Simulation summary

## tetragonal LaAuSb2 (P4/nmm)
vdW-DF-cx results
elastic constant C11: 120 GPa
elastic constant C12: 53.6 GPa
elastic constant C13: 58.5 GPa
elastic constant C33: 90.8 GPa
elastic constant C66: 47.5 GPa